{"formula": "rock-salt CaO with 1 Mg for Ca in 16 formula units", "case": "stress-free", "xc": "PBEsol", "remark": "not checked against measurements", "ΔE with respect to 0.937 CaO (rock salt) + 0.063 MgO (rock salt) [meV per formula unit]": 41.0}